Calculations on hexagonal RbNiF3 [P63/mmc] with r2SCAN+U yield a calculated density of 4.73 g/cm³ and a formation energy ΔEcp relative to the most competing phases of -16 meV/atom. Measurements on it find a density of 4.74 g/cm³ (6H, powder, X-ray density, X-ray diffraction).